Task: estimate the r2SCAN+rVV10 result for the band of the rock of NH2 bonded to Si (the 2nd highest in wavenumber of 3 such; one mode per cell) at the reacting site after the step N-H* + Hf(NEtMe)4 → N-Hf(NEtMe)3* + HNEtMe on (0001)-oriented β-Si3N4 with 6.0 NH2 and 6.0 NH surface species per nm² (1.5 nm² cell) (remark: such values missed their lab check in r2SCAN+rVV10; the product may have lower forms).
Answer: vibrational wavenumber in the harmonic approximation with hydrogen exchanged for deuterium 734 cm⁻¹